{"formula": "reactant complex of the gas-phase reaction HfCpCl3 + Si(OOH)(OSiH3)3 → Hf(OOSi(OSiH3)3)CpCl2 + HCl", "case": "singlet; second reactant: a molecular model of a hydroperoxide; surface modeled: silica", "xc": "r²SCAN-D4//ωB97X-D3(BJ)", "remark": "not checked against measurements", "ΔH(298 K) relative to separated reactants [kJ/mol]": -48.3}